DFT results

When the (Nb_Zr–C_O) defect complex in monoclinic zirconia (charge +3, on the O site with 3 Zr at 2.05 to 2.16 Å, atom: Nb with 6 O at 1.96 to 2.29 Å and 1 C at 2.03 Å, part of the defect) is calculated with r²SCAN, the ground-state Bader charge of Nb is 2.54 e.